Formula  Symmetry  Case  Method  Remark  γ_surf [J m-2]  experimental value
B1 InP  -  (0 0 1) surface, film thickness 5.5 Å  DFT (LDA)  doubtful: it includes the strain energy of another functional's geometry  0.60  InP (F-43m): surface energy = 0.86 J/m² ((110) face, fracture surface energy)
CoFe  #65  (0 1 0) surface, film thickness 15.9 Å  DFT-PBEsol  -  2.65  -
rock-salt CsCl  Fm-3m  (001) surface, 6.9 Å film  DFT-PBEsol  -  0.09  -
Cd2AsCl  P3m1  (11-20) surface, 4.4 Å film  revPBE+D3(BJ)  doubtful: it includes the strain energy of another functional's geometry  0.40  -
GaAs  P63/mmc  (11-20) surface, 7.5 Å film  DFT-PBE  -  0.20  GaAs (F-43m): surface energy = 0.76 J/m² (single crystal, (110) face, double cantilever beam)
SnO2  P3221  (0001) surface, 8.3 Å film  DFT (LDA)  -  0.85  -
rhombohedral Sb  -  (0001) surface, film thickness 7.3 Å  WC  doubtful: it includes the strain energy of another functional's geometry  0.27  -
InBP₂  #156  (112̄0) surface, film thickness 7.2 Å  DFT (LDA)  doubtful: it includes the strain energy of another functional's geometry  0.27  -
ordered LaNiGa₁.₅Al₀.₅  #65  (1 0 0) surface, film thickness 10.6 Å  PW91  doubtful: it includes the strain energy of another functional's geometry  1.32  -
AlBNAs  #160  (112̄0) surface, film thickness 6.5 Å  DFT (LDA)  doubtful: it includes the strain energy of another functional's geometry  1.46  -
4H-ZnSe  -  (101̄0) surface, film thickness 10.3 Å  PET-OMat-S (machine-learned potential)  -  0.38  ZnSe (F-43m): surface energy = 0.6 J/m² ((110) face, fracture energy, fracture experiments)
Ta₂W₂Mo₃  #12  (1 1 0) surface, film thickness 13.1 Å  EAM (force field)  -  2.61  -
Ga₃NAs₂  #156  (112̄0) surface, film thickness 5.6 Å  DFT (LDA)  -  0.58  -
LuF₃  #164  (101̄0) surface, film thickness 10.1 Å  DFT-PBE  doubtful: it includes the strain energy of another functional's geometry  0.28  -
ordered CuIn₀.₅Ga₀.₅O₂  #164  (112̄0) surface, film thickness 4.7 Å  DFT (LDA)  doubtful: it includes the strain energy of another functional's geometry  1.11  -
NbWMo  #156  (112̄0) surface, film thickness 6.7 Å  SevenNet-l3i5 (machine-learned potential)  -  2.53  -
AuCd  #187  (112̄0) surface, film thickness 6.1 Å  PBE+D3  doubtful: it includes the strain energy of another functional's geometry  1.12  -
Zr₂CS MAX phase  -  (112̄0) surface, film thickness 3.4 Å  PET-OMat-S (machine-learned potential)  -  1.67  -
ZnWO4  P2/c  (001) surface, 7.5 Å film  PW91  doubtful: it includes the strain energy of another functional's geometry  1.12  -
face-centered cubic Ti  -  (0 0 1) surface, film thickness 14.2 Å  DFT-r2SCAN  -  1.77  Ti (phase not stated): mean surface energy = 1.7 J/m² (high temperature, printed temperature unit doubtful)
InGaAsSb  R3m  (11-20) surface, 6.6 Å film  DFT-PBE  -  0.47  -
ordered W₀.₆Mo₀.₄  #12  (1 0 0) surface, film thickness 19.5 Å  DFT (LDA)  doubtful: it includes the strain energy of another functional's geometry  3.79  -
clinopyroxene MgGeO₃  -  (0 0 1) surface, film thickness 10.2 Å  DFT (LDA)  doubtful: it includes the strain energy of another functional's geometry  1.30  -
AuCuSb  Pmm2  (010) surface, 14.7 Å film  r²SCAN+SOC  doubtful: it includes the strain energy of another functional's geometry  0.60  -
Cd₃SeTe₂  #156  (112̄0) surface, film thickness 9.2 Å  MACE-MPA-0 (machine-learned potential)  -  0.17  -
InSn  #123  (1 1 0) surface, film thickness 11.7 Å  MACE-MPA-0 (machine-learned potential)  -  0.34  -
η-AuSn4  Ccce  (110) surface, 5.8 Å film  SevenNet-l3i5 (machine-learned potential)  -  0.18  -
InGaAlSb₃  #44  (1 0 0) surface, film thickness 11.1 Å  PET-MAD-S 1.6+D3(BJ) (machine-learned potential)  -  0.67  -
tetragonal BaFe₂As₂  #139  (1 0 1) surface, film thickness 3.8 Å  DFT-PBE  doubtful  1.09  -
TlTaS₃  #62  (0 1 0) surface, film thickness 3.5 Å  DFT-PBE  -  0.15  -
Co₂PtAl  #47  (1 1 0) surface, film thickness 4.3 Å  DFT-PBE  doubtful: it includes the strain energy of another functional's geometry  1.63  -
body-centered cubic Mo  -  (1 1 0) surface, film thickness 20.1 Å  DFT-r2SCAN  -  3.15  Mo (Im-3m): mean surface energy = 1.96 J/m² (at melting point)